DFT (r2SCAN) predicts that the Ni_Ru-O_i pair in Ru in P6₃/mmc, no. 194 (96-site supercell, 1.79 Å apart, sharing no host neighbours, O beside 3 Ru) (remark: not checked against measurements) has a binding energy (positive for attraction) of 0.387 eV.